First-principles data

compound  space group  method  result
Fe3PtAs8  P2/m  DFT (r2SCAN)  shortest Fe–As bond length 2.32 Å; shortest Pt–As bond length 2.50 Å
K2PbSnTe4  I-42m  r2SCAN+rVV10  shortest Sn–Te bond length 2.79 Å; shortest Pb–Te bond length 3.17 Å; shortest K–Te bond length 3.52 Å
KRhH2Cl8  P-1  r2SCAN+rVV10  shortest H–Cl bond length 1.31 Å; shortest Rh–Cl bond length 2.28 Å; shortest K–Cl bond length 3.29 Å
Ag6ThF12  R-3  DFT (r2SCAN)  shortest Ag–F bond length 2.23 Å; shortest Th–F bond length 2.23 Å
CsHgRhCl6  P312  r2SCAN+rVV10  shortest Rh–Cl bond length 2.34 Å; shortest Hg–Cl bond length 2.68 Å; shortest Cs–Cl bond length 3.41 Å
RuAl2  I4/mmm  DFT (r2SCAN)  shortest Ru–Al bond length 2.58 Å
ScZr2TiO  P4/mmm  DFT (r2SCAN)  shortest Sc–O bond length 2.16 Å; shortest Zr–O bond length 2.27 Å; shortest Zr–Ti bond length 3.13 Å
La2Rh4Sn3Bi  P-4m2  DFT (r2SCAN)  shortest Rh–Sn bond length 2.59 Å; shortest Rh–Bi bond length 2.69 Å; shortest La–Rh bond length 3.47 Å